Calculated properties

CH3NC(CH3)NCH2* → CH3NC(CH3)NCH* + H* on Ru(10-11) | optB88-vdW//rev-vdW-DF2 (remark: not checked against measurements) | energy change of the surface reaction, each species adsorbed on its own -0.52 eV